crystal	system	functional	remark	highest occupied electronic level measured from that of the polar Pca2_1 structure, with energies lined up at the anions [eV]	CBM relative to the polar Pca21 phase's CBM, anion-aligned [eV]
barium and tantalum co-doped tetragonal-phase HfO₂ (P42/nmc), at 3.12% and 6.25% of cation sites, respectively	zero pressure, one Hf₂₉Ta₂BaO₆₄ SQS	HSE06 on r2SCAN+rVV10 geometries	not checked against measurements; the tetragonal cell is distorted, and is tetragonal only on average	-0.34	0.09
non-polar orthorhombic (Pbcn) HfO2 with La on 6.25% of the cation sites and compensating vacancies on 1.56% of the O sites, with the dopants filling adjacent cation planes in turn, normal to the polar phase's b axis	no external stress, supercell composition Hf₃₀La₂O₆₃	HSE06 on r2SCAN+rVV10 geometries	not checked against measurements	-0.25	-0.11
silicon and cerium co-doped tetragonal-phase HfO₂ (P42/nmc), at 6.25% and 6.25% of cation sites, respectively	zero pressure, one Hf₂₈Si₂Ce₂O₆₄ SQS	HSE06 on r2SCAN+rVV10 geometries	not checked against measurements; the tetragonal cell is distorted, and is tetragonal only on average	-0.15	-0.26